Formula  Case  Theory  Result
gaseous W(CO)4(OH2)  name: aquatetracarbonyltungsten  ωB97X-D3(BJ)  shortest central atom–ligand distance d(W–C) 1.945 Å; longest centre–ligand distance r_max(W–C) 2.040 Å; centre-to-ligand W–O distance 2.243 Å; minimum C-W-C angle 85 deg; maximum bond angle θ(C-W-C) 170 deg; smallest angle between W–C and W–O bonds at the same W atom 95 deg
gaseous W(CO)4(OH2)⁻  doublet, anion of: aquatetracarbonyltungsten  ωB97X-D3(BJ)  shortest central atom–ligand distance d(W–C) 1.930 Å; longest centre–ligand distance r_max(W–C) 2.028 Å; centre-to-ligand W–O distance 2.433 Å; minimum C-W-C angle 86 deg; maximum bond angle θ(C-W-C) 163 deg; smallest angle between W–C and W–O bonds at the same W atom 90 deg
gaseous W(C2Me2)(CO)4⁻  doublet, anion of: (2-butyne)tetracarbonyltungsten  ωB97X-D3(BJ)  shortest central atom–ligand distance d(W–C) 2.025 Å; longest centre–ligand distance r_max(W–C) 2.105 Å; minimum C-W-C angle 80 deg; maximum bond angle θ(C-W-C) 136 deg; smallest C-W-C2Me2 angle 112 degrees; largest C-W-C2Me2 angle 117 degrees
gaseous W(C2H4)(CO)4⁺  doublet, cation of: tetracarbonyl(ethylene)tungsten  ωB97X-D3(BJ)  shortest central atom–ligand distance d(W–C) 2.026 Å; longest centre–ligand distance r_max(W–C) 2.298 Å; minimum C-W-C angle 87 deg; maximum bond angle θ(C-W-C) 173 deg; smallest C-W-C2H4 angle 93 degrees; largest C-W-C2H4 angle 140 degrees